{"formula": "Hf3NiCu2Al3", "sg": "P-62m, #189", "xc": "r2SCAN meta-GGA", "mean Bader basin volume V_Bader of Hf [Å³]": 14.8, "mean Bader basin volume V_Bader of Ni [Å³]": 24.2, "mean Bader basin volume V_Bader of Cu [Å³]": 21.9, "mean Bader basin volume V_Bader of Al [Å³]": 10.0}
{"formula": "BaSnH2Cl8", "sg": "P-1, #2", "xc": "r²SCAN+rVV10", "mean Bader basin volume V_Bader of Ba [Å³]": 28.4, "mean Bader basin volume V_Bader of Sn [Å³]": 12.4, "mean Bader basin volume V_Bader of H [Å³]": 3.2, "mean Bader basin volume V_Bader of Cl [Å³]": 31.6}